Calculated properties

rev-vdW-DF2 run on bare tetragonal SrTiO3(001), SrO-ended, ordered monolayer of the sulfonic acid C12H26O3S (R-SO3H → RSO3* + H*, R = dodecyl, H* on a surface anion), molecules packed at 4.95 per nm², 3 to a cell finished: number of gauche defects in the tails = 0 per cell, average number of bonds to the surface = 4 per molecule, average distance from the adsorbate's O to the surface Sr atoms it is bonded to = 2.74 Å
rev-vdW-DF2 run on adsorbate-free MgO(100), ordered monolayer of the sulfonic acid C12H26O3S (R-SO3H → RSO3* + H*, R = dodecyl, H* on a surface anion), molecules packed at 3.25 per nm², 2 to a cell finished: number of gauche defects in the tails = 0 per cell, average number of bonds to the surface = 2 per molecule, average distance from the adsorbate's O to the surface Mg atoms it is bonded to = 2.07 Å
rev-vdW-DF2 run on bare Cu(100), ordered monolayer of the phosphonic acid C11H26NO3P (R-PO(OH)2 → RPO3H* + ½ H2, R = 11-aminoundecyl), 4.51 molecules per nm², 2 per cell finished: number of gauche defects in the tails = 0 per cell, average number of bonds to the surface = 2.5 per molecule, average distance from the adsorbate's O to the surface Cu atoms it is bonded to = 2.05 Å
rev-vdW-DF2 run on bare Al(111) substrate, ordered monolayer of the carboxylic acid C12H24O2 (R-COOH → RCOO* + ½ H2, R = undecyl), molecules packed at 4.15 per nm², 2 to a cell finished: number of gauche defects in the tails = 0 per cell, average number of bonds to the surface = 2 per molecule, average distance from the adsorbate's O to the surface Al atoms it is bonded to = 1.93 Å